crystal, space group, functional, remark, result
In2SSe2, "Imm2, no. 44", GGA-PBEsol, without LO-TO splitting, highest zone-center phonon frequency 331 cm⁻¹
XeBr2, I4/mmm, SevenNet-0+D3(BJ) (machine-learned potential), doubtful: it relaxed to a cell whose proportions differ from the given one's by over 8%, volume 40 Å³ per atom
Ba2La4S5O3, "Cm, no. 8", HSE, doubtful: it includes the strain energy of another functional's geometry, energy of mixing from BaLa2O4 and BaLa2S4 in the Fd-3m structure 33.74 meV/atom
SbGa3Se4TeS, Cm, vdW-DF-C09, doubtful: it includes the strain energy of another functional's geometry, formation energy -0.4 eV per atom